{"compound": "hydroxylated (0001) slab of wurtzite ZnO (bridging OH: 5.6 nm⁻²)", "system": "surface Zn atom (bonded to 3 O, and to O of the adsorbate; 1.1 Å below the adsorbate-free surface's top heavy atom; one of 2 alike) beside the adsorbed product of the step OH* + AcOH → OAc* + H2O, areal coverage of 0.92 per square nanometer", "method": "r²SCAN on r²SCAN+rVV10 geometries", "remark": "the slab has an unscreened polarization field; the product may have lower forms", "Bader atomic charge q(Zn) in the electronic ground state [e]": 1.33, "Bader charge on core-ionised Zn, counting the hole's positive charge [e]": 1.92, "initial-state ΔBE(Zn 2p3/2) range across like atoms (max − min) [eV]": 0.08}